First-principles data

compound  symmetry  case  method  electronic DOS in a window of about ±0.4 eV centered on the Fermi energy [states/eV per atom]
rhombohedral PbGeCSi  R3m  neutral Va_Si, 28-site supercell  PBE  0.294
orthorhombic TiGeSi  F222  -  LDA  0.385
monoclinic Ni4SiGe3  Pm  -  r2SCAN  0.289
rhombohedral Ti2CO  R-3m  neutral N_i, 28-site supercell  PBE  0.340